Simulation summary

At the r2SCAN+rVV10 with HSE06 band edges level, an O atom occupying a Se lattice site in cubic lead diselenide (PbSe2) [Pa-3] (in the growth limit that most favours this defect) (remark: further charges may be stable) shows a formation energy with Fermi level in mid gap of -1.01 eV. According to r2SCAN with HSE06 band edges, a N atom occupying an O lattice site in orthorhombic silica (SiO2) [C2221] (4b position, fractional coordinates 0, 0.15, 0.25, optimal growth conditions for forming the defect) has a formation energy with Fermi level in mid gap of 2.58 eV. According to r2SCAN with HSE06 band edges, Tb on Zr's site in Zr2WO4(PO4)2 [Pbcn] (in the growth that favours it most) (remark: further charges may be stable) has a formation energy with Fermi level in mid gap of 1.38 eV. According to r2SCAN with HSE06 band edges, a F atom occupying an O lattice site in orthorhombic lead zirconium titanium oxide Pb3ZrTi2O9 [Pmm2] (defect at 1d (0.5, 0.5, 0.11), synthesis conditions under which it forms most readily) (remark: further charges may be stable) has a formation energy with Fermi level in mid gap of -0.31 eV. According to r2SCAN+rVV10 with HSE06 band edges, Cr on Ti's site in 1T-TiS2 [P-3m1] (in the growth that favours it most) (remark: further charges may be stable) has a formation energy with Fermi level in mid gap of 0.10 eV. At the r2SCAN with HSE06 band edges level, a N atom occupying a S lattice site in monoclinic Zn2TeS [Cm] (Wyckoff 2a (0.18, 0, 0.05), at the chemical potential limit that most favors the defect) shows a formation energy with Fermi level in mid gap of 1.24 eV. At the r2SCAN with HSE06 band edges level, Al on Se's site in chalcopyrite AgAlSe2 [I-42d] (in the growth that favours it most) shows a formation energy with Fermi level in mid gap of 4.30 eV. According to r2SCAN+rVV10 with HSE06 band edges, a Cl atom occupying a S lattice site in trigonal InGeS3 [P-31m] (in the growth limit that most favours this defect) (remark: further charges may be stable) has a formation energy with Fermi level in mid gap of 0.54 eV.